At the r2SCAN+rVV10 level, the (001) surface plane of anti-Ruddlesden-Popper Ca₄Sb₂O shows a specific surface energy of 0.57 J m-2. At the DFT (r2SCAN) level, the (10-11) surface plane of Zn₃IO₆ in R3 shows a specific surface energy of 0.74 J m-2.